First-principles data

Compound, Case, Method, Remark, Result
SiFI* → SiF* + I* step on the Si-terminated PtSi(011) slab (axes b < a < c), -, optB88-vdW//rev-vdW-DF2, not checked against measurements, ΔE_r (each adsorbed species calculated separately) -0.40 eV
"loss of one H atom from adsorbed SiH4 to the Rh(111) surface, leaving SiH3* and H*, at a silicon precoverage of 9.9 atoms per nm²", surface cell area 1.01 nm², r2SCAN+rVV10//rev-vdW-DF2, not checked against measurements; the slab's lower magnetic state isn't used, ΔE_r (each adsorbed species calculated separately) -1.36 eV
"amorphous Si40C44H60 (SiC:H, [H] = 42 at.%)", "reaction Si-Si + HCl → Si-Cl + H-Si of one molecule with one Si-Si bond, single reaction site chosen for low E_TS, 2.4 Å bond, first shell of attacked Si: 3 C and 1 Si, of leaving Si: 3 C and 1 Si, θ at the leaving atom = 96°, 101° and 118° relative to the bond", r2SCAN+rVV10, this method missed its lab check on reaction energies; the glass is a bond-switching model; other bonds change too, ΔE_r with respect to the isolated gas molecule and the empty glass host (exothermic if < 0) -0.36 eV
pristine TiN(100), "reaction [C4H7O]* + MoOCl4 → Cl* + [C4H7O]MoOCl3* at a full inhibitor layer of butanal (bound by butanal → C4H7O* + ½ H2; 5.6 per nm²), 1.78 nm² supercell", optB88-vdW//r2SCAN+rVV10, not checked against measurements, reaction energy from the separated reactants to the adsorbed products -0.83 eV
amorphous SiO2 with 4.1 OH per nm², "reaction O-H* + O-SiH3* → (O)2SiH2* + H2 (later ligand exchange; following O-H* + SiH3(NiPr2) → O-SiH3* + HNiPr2; the grafted Si is bonded to one O of the surface), 1.45 nm² cell", r2SCAN+rVV10, not checked against measurements; one patch of a glass that a learned potential made, "energy of reaction to the separated products -0.72 eV; reaction energy to the adsorbed products, before desorption -0.78 eV; E_des of the gaseous product 0.06 eV"
the reaction H2O* + Br* → HBr* + OH* on Si-terminated hexagonal MoSi2(10-11), -, optB88-vdW//rev-vdW-DF2, not checked against measurements; the surface itself rearranges, ΔE_r (each adsorbed species calculated separately) 0.32 eV
"hydroxylated monoclinic ZrO2(-111), with 4.5 bridging OH per nm²", "reaction C4H10O3P* + H2O → BuPO3H2 + OH* at a full inhibitor layer of butylphosphonic acid (bound by BuPO3H2 + OH* → PC4H10O3* + H2O; 4.5 per nm²), 1.33 nm² cell", HSE06-D3(BJ)//r2SCAN+rVV10, r2SCAN+rVV10 missed its lab check on layers' densities and losses; the reference surface relaxed to a lower form, reaction energy from the separated reactants to the adsorbed products 0.46 eV
"Si0.5Ge0.5(100)-(2×1), with one H on each dimer atom", "etch step H(g) → H (on its neighbour Si), with the surface's Ge-Si parted (the first reaction of H• near the Ge-Si back bond of (*Si)2(*SiH)GeH), at a site where one Si atom starts bonded to Si at 2.35, Ge at 2.38, Ge at 2.40, Ge at 2.41 Å, 1.22 nm² cell", RPBE//r2SCAN+rVV10, not checked against measurements; its electronic state is in doubt; one random arrangement of the alloy, energy change from the separated reactants to the product -1.11 eV
the reaction Al(C2H5)2* + TiF4* → Al(C2H5)2F* + TiF3* on Al-terminated Al3Ti(110), -, r2SCAN+rVV10//rev-vdW-DF2, this method puts whole depositions too far uphill; may include the slab's own magnetism, ΔE_r (each adsorbed species calculated separately) 0.51 eV
pristine Mo(110), "reaction MoO2Cl2 → MoO2Cl* + Cl*, 1.12 nm² supercell", rev-vdW-DF2//r2SCAN+rVV10, not checked against measurements; other bonds change too, "annealed-surface reaction energy, separated reactants to adsorbed products -5.35 eV"
bond scission of adsorbed SiH3SiH2 that gives SiH3* and SiH2* on Si-terminated C54-type TiSi2(111), -, rev-vdW-DF2, not checked against measurements, ΔE_r (each adsorbed species calculated separately) -0.20 eV
decomposition of surface-bound CH3NHC to surface-bound CH2NHC and hydrogen adatom on Ir(111), -, RPBE//rev-vdW-DF2, not checked against measurements, ΔE_r (each adsorbed species calculated separately) 0.74 eV